Calculated properties

| crystal | system | method | remark | d_min(Cu–Cu) [Å] | largest bond length d(Cu–Cu) [Å] | bond length between surface Cu and adsorbate I [Å] |
|---|---|---|---|---|---|---|
| bare Cu(111) | surface Cu atom (bonded to 9 Cu, and to I of the adsorbate; level with the adsorbate-free surface's top heavy atom; one of 3 alike) beside reacted HI (split into I (on Cu) and H (on Cu)), coverage 1.14 per nm² | r²SCAN+rVV10 | other products may be lower | 2.49 | 2.59 | 2.65 |